* ScTiRu2 (P4/mmm): PBE (remark: doubtful: it includes the strain energy of another functional's geometry) ΔE_mix vs. Pm-3m ScRu and Pm-3m TiRu 1.615 meV per atom